Calculated properties

Al$_5$Co$_6$Cr (Cmmm, no. 65) by DFT-r2SCAN -> mean Bader charge on chromium atoms 0.68 e, mean Bader charge on cobalt atoms -1.77 e, mean Bader charge on aluminum atoms 1.99 e
Sc$_2$GeTe (R3m, no. 160) by DFT-r2SCAN -> mean Bader charge on scandium atoms 1.59 e, mean Bader charge on germanium atoms -1.89 e, mean Bader charge on tellurium atoms -1.28 e